Simulation summary

With r²SCAN+rVV10, we obtain for As3S2SbSn4Te8 (space group Cm) (remark: doubtful: it includes the strain energy of another functional's geometry) an alloy formation enthalpy from the P-3m1 parent compounds Sn2Sb2STe4 and Sn2As2STe4 of 2.354 meV atom⁻¹.